amorphous SiO2 with a surface OH concentration of 4.1 × 10¹⁴ cm⁻², etch step (*O)SiF3 + HF(g) + H2O(g) → *OH + H2O(g) + SiF4(g) (HF breaking the last Si-O back bond, with H2O as the proton's relay; once the site has reacted with 2 HF), at a site where one Si atom starts bonded to F at 1.56, F at 1.57, F at 1.57, O at 1.60 Å, 1.45 nm² cell / RPBE//r²SCAN+rVV10 (remark: not checked against measurements; one patch of a glass that a learned potential made; one site of one small amorphous model; the surface is metastable, as it has a lower form) / E_ads of both molecules together before reaction (negative if bound) -0.44 eV / reaction energy at infinite separation of both reactants and products -0.48 eV / energy change from the separated reactants to the products as adsorbed, desorption not included -0.28 eV / combined desorption energy of the two gas-phase products -0.19 eV
Si0.5Ge0.5(100)-(2×1) slab with every dimer atom bonded to a single H, etch step (*Ge)2(*SiH)GeF + HF(g) + H2O(g) → (*Ge)2GeF2 + *SiH2 + H2O(g) (HF breaking the Ge-Si dimer bond, with H2O as the proton's relay), 1.22 nm² cell / r²SCAN+rVV10 (remark: not checked against measurements; one random arrangement of the alloy) / E_ads of both molecules together before reaction (negative if bound) -1.00 eV / reaction energy at infinite separation of both reactants and products -0.82 eV / energy change from the separated reactants to the products as adsorbed, desorption not included -1.14 eV / reaction energy of the product desorption step 0.32 eV